Simulation summary

Task: estimate the r2SCAN meta-GGA result for N4 Ti3 V1 (space group Cmmm, #65) (-2.25% (001) biaxial strain).
Answer: mean density of states in a window of roughly ±0.2 eV centred on EF 0.453 states/eV per atom, energy relative to the unstrained structure 19.84 meV atom⁻¹ and average in-plane stress (tensile positive) -15.45 GPa